First-principles data

- bare (10$\bar{1}$0) face of beta-Si$_3$N$_4$, surface N atom (bonded to 3 Si, and to Al of the adsorbate; 0.1 Å below the adsorbate-free surface's top heavy atom) beside reacted AlMe2Cl (split into CH3Al (on N), CH3 (on Si) and Cl (on Si)), at a coverage of 0.76/nm²: HSE06 ΔSCF on r2SCAN+rVV10 geometries (remark: its lab check passed, but had no case like this; other products may be lower) core-level N 1s binding energy (from the vacuum level of the adsorbate-free surface, calibrated to one measured line) 404.23 eV, core-level N 1s binding-energy shift (relative to the substrate's own line) 0.65 eV
- α-cristobalite SiO2(101) with 4.9 single silanols per nm², N atom (in C12H31AlN3; bonded to 2 C and Al) of reacted Al(NEt2)3 (turned into C12H31AlN3 (with H from the slab, on O)), coverage 0.61 per nm²: PBEsol ΔSCF on r2SCAN+rVV10 geometries (remark: its lab check passed, but had no case like this; other products may be lower) core-level N 1s binding energy (from the vacuum level of the adsorbate-free surface, calibrated to one measured line) 403.00 eV